1. w-aluminium nitride, Hf–Hf complex (Hf_Al–Hf_Al), charge +1, spin 1/2, about Cs symmetry, nucleus: N with 2 Al at 1.85 to 1.87 Å and 2 Hf at 2.05 Å, 2.05 Å from the atom with the most spin: hybrid DFT (HSE06) ¹⁴N principal hyperfine coupling constant (smallest in magnitude) -1.71 MHz, ¹⁴N HFC principal value Aii (second largest in magnitude) -1.73 MHz, ¹⁴N hyperfine A-tensor eigenvalue with the largest absolute value 5.91 MHz, core-polarization contribution to the ¹⁴N isotropic hyperfine coupling constant -1.43 MHz
2. wurtzite zinc monoxide in P63mc, N–Cu complex (N_O–Cu_Zn), charge +3, spin 1/2, about Cs symmetry, nucleus: N with 1 O at 1.25 Å and 1 Cu at 1.88 Å, part of the defect and with the most spin: hybrid DFT (HSE06) (remark: may be spin-contaminated) ¹⁴N principal hyperfine coupling constant (smallest in magnitude) 22.9 MHz, ¹⁴N HFC principal value Aii (second largest in magnitude) -47.2 MHz, ¹⁴N hyperfine A-tensor eigenvalue with the largest absolute value 74.8 MHz, core-polarization contribution to the ¹⁴N isotropic hyperfine coupling constant -59.8 MHz